Calculated properties

r2SCAN+D3(BJ)-ATM predicts that ScZrLa<sub>2</sub>Ge<sub>2</sub> (space group Immm, orthorhombic) (P = 8 GPa) has a D(E) averaged from about 0.2 eV below to about 0.2 eV above E<sub>F</sub> of 1.078 states/eV per atom.
PBEsol gives GaRh<sub>7</sub> (space group Fm-3m, cubic) (uniaxially strained by +0.8% along [001]) a D(E) averaged from about 0.2 eV below to about 0.2 eV above E<sub>F</sub> of 1.031 states/eV per atom, an E(ε) − E(0) of 0.742 meV per atom and a uniaxial normal stress (compression negative) of 2.142 GPa.
HSE06 gives BaSrHfNbO6 (space group F-43m) a D(E) averaged from about 0.2 eV below to about 0.2 eV above E<sub>F</sub> of 0.203 states/eV per atom.
rMS-RPBEl gives ScCo2Pb (space group Fm-3m) a D(E) averaged from about 0.2 eV below to about 0.2 eV above E<sub>F</sub> of 0.661 states/eV per atom, a Fermi velocity averaged over the Fermi surface of 3.355 10⁵ m/s, a degree of spin polarisation around E<sub>F</sub> of -19.49 % and a largest on-site spin moment of 0.967 μ_B.
WC predicts that Pd4Ag (space group R-3m) has a D(E) averaged from about 0.2 eV below to about 0.2 eV above E<sub>F</sub> of 1.631 states/eV per atom.
PBEsol+SOC predicts that NiVBaAs<sub>2</sub> (space group I-4m2, tetragonal) has a D(E) averaged from about 0.2 eV below to about 0.2 eV above E<sub>F</sub> of 0.498 states/eV per atom, a largest on-site spin moment of 1.159 μ_B and a magnitude of the largest atomic orbital magnetic moment of 0.013 μ_B.
HSE06 predicts that CuIrZr (space group Cmcm, orthorhombic) has a D(E) averaged from about 0.2 eV below to about 0.2 eV above E<sub>F</sub> of 0.466 states/eV per atom.
PBEsol+SOC gives PtMn (space group Pmma, orthorhombic) (remark: not the ground state) a D(E) averaged from about 0.2 eV below to about 0.2 eV above E<sub>F</sub> of 0.570 states/eV per atom, a largest on-site spin moment of 3.749 μ_B and a magnitude of the largest atomic orbital magnetic moment of 0.056 μ_B. When PtMn (P4/mmm) is measured, the ordered moment is 4.3 μB (for Mn, atomically ordered).
LAK gives Cu<sub>3</sub>Rh<sub>2</sub> (space group R-3m, rhombohedral) (constrained to the Au<sub>2</sub>Cu<sub>3</sub> lattice) a D(E) averaged from about 0.2 eV below to about 0.2 eV above E<sub>F</sub> of 0.861 states/eV per atom, a degree of spin polarisation around E<sub>F</sub> of -68.15 % and a largest on-site spin moment of 1.213 μ_B.
HSE06 gives Pd<sub>2</sub>Pt (space group P-3m1, trigonal) (+3% biaxial (0001) strain at constant perpendicular cell length) a D(E) averaged from about 0.2 eV below to about 0.2 eV above E<sub>F</sub> of 1.284 states/eV per atom, a Fermi velocity averaged over the Fermi surface of 3.765 10⁵ m/s, an E(ε) − E(0) of 34.12 meV per atom and an average in-plane stress (tensile positive) of 11.30 GPa.
MS-B86bl gives Sc<sub>2</sub>GeS (space group R-3m, rhombohedral) a D(E) averaged from about 0.2 eV below to about 0.2 eV above E<sub>F</sub> of 0.257 states/eV per atom and a Fermi velocity averaged over the Fermi surface of 4.895 10⁵ m/s.
HSE06 predicts that WC-type NbN (space group P-6m2) (-3% biaxial strain in the (10-10) plane) has a D(E) averaged from about 0.2 eV below to about 0.2 eV above E<sub>F</sub> of 0.051 states/eV per atom.
revTPSS predicts that PtPdCa<sub>2</sub> (space group Fm-3m, cubic) has a D(E) averaged from about 0.2 eV below to about 0.2 eV above E<sub>F</sub> of 0.260 states/eV per atom.
r2SCAN+SOC predicts that AlCuNiZr (space group P-6m2, hexagonal) has a D(E) averaged from about 0.2 eV below to about 0.2 eV above E<sub>F</sub> of 0.579 states/eV per atom.
TASK gives BaMgSiSn2 (space group I-4m2) a D(E) averaged from about 0.2 eV below to about 0.2 eV above E<sub>F</sub> of 0.221 states/eV per atom.
HSE12s predicts that Al<sub>3</sub>CuNi<sub>2</sub> (space group Cmmm, orthorhombic) has a D(E) averaged from about 0.2 eV below to about 0.2 eV above E<sub>F</sub> of 0.204 states/eV per atom.